Calculated properties

PbSe3 in P21/m, (10-1) surface, ending in Se over Se and Pb, from the bulk band edges by DFT-HSE06 → EA 4.51 eV
(0001) Ir₂P₂Sr surface in P3₂21, outermost layer P, subsurface SrIr, from the bulk band edges by DFT-HSE06 → EA 3.11 eV
Rb7Au5O2 in Immm, (101) surface, ending in half a plane of Rb over Au, from the bulk band edges by DFT-r2SCAN → EA 1.57 eV
(100) AsMgNa surface in P4/nmm, outermost layer AsMgNa, subsurface AsMgNa, from the bulk band edges by DFT-r2SCAN → EA 2.79 eV
(110) Mg₂N₃Ta surface in C2/c, outermost layer MgN, subsurface Mg, from the bulk band edges by DFT-HSE06 → EA 2.03 eV
(110) C₁₄H₁₆CuN₆S₂ surface in Cmc2₁, outermost layer H, subsurface H (out of H₂S), C, 2 H, N, HS (out of H₂S) and 2 C, from the bulk band edges by r2SCAN+rVV10 → EA 3.79 eV
(001) Cd₂Hg₂Se₅Zn surface in I4̄m2, outermost layer half a layer of Hg, subsurface Se and Cd, from the bulk band edges by DFT-HSE06 → EA 4.88 eV
(101) Cu₂LuO₄ surface in I4₁/a, outermost layer O, subsurface O and 3 Cu, from the bulk band edges by DFT-r2SCAN → EA 6.44 eV